DFT results

- HfTi2Al2, (100)-oriented film, around 7 Å in thickness, indices relative to the ordered structure's axes: HSE work function 3.9 eV
- (001) TaSi surface [#198], 5.0 Å slab: r²SCAN work function 3.9 eV
- (10-10) Sc2ZrO surface [#194], 8.2 Å slab: DFT-LDA work function 3.1 eV
- (110) W2Pt3Pd surface [#25], 4.5 Å slab: HSE work function 5.1 eV
- (010) LaYFe2CGe2 surface [#8], 6.0 Å slab: HSE (remark: doubtful) work function 3.7 eV
- Ti5TaRu6 [Immm], (001) surface, 19.5 Å film: HISS work function 4.6 eV
- (101) Y2ScTe2 surface [#127], 12.4 Å slab: BEEF-vdW work function 3.5 eV
- (110) TiPt2Al surface [#123], 8.0 Å slab: MS-B86bl work function 4.5 eV
- (101) Ti5CuAl4 surface [#123], 8.3 Å slab: DFT-LDA work function 3.6 eV
- Pd4Au5 [I4/mmm], (110) surface, 12.0 Å film: HSE work function 5.3 eV
- (11-20) HfZrCS surface [#160], 10.1 Å slab: mBEEF work function 3.6 eV
- Ta5Nb4Pt, (110)-oriented film, ~9 Å thick ({110} of the parent cubic lattice), outermost Nb replaced by Zr: GGA-PBEsol work function 4.3 eV
- (110) Ca5RhPd4 surface [#123], 5.0 Å slab: HSE (remark: doubtful) work function 2.7 eV
- (100) CaNiRuGe2 surface [#119], 8.0 Å slab: vdW-DF-C09 work function 3.9 eV
- (110) TaWSi4 surface [#123], 11.4 Å slab: HSE work function 4.2 eV
- (001) NiAu6Cu5 surface [#71], 17.9 Å slab: HSE03 work function 4.8 eV